DFT results

compound  case  theory  remark  mean Se nearest-neighbour bond length [Å]  Se offset from the regular lattice position [Å]  mean nearest-neighbour distance at the substitution site in the pristine host [Å]
selenium-doped InSb (F-43m) with a dopant concentration of 4.5×10²⁰ atoms/cm³ (3.12% of the antimony replaced)  charge-neutral periodic doping, cell fixed to the undoped r2SCAN+rVV10 lattice, dopant site symmetry -43m  DFT-r2SCAN  not checked against measurements  2.784  0.00  2.824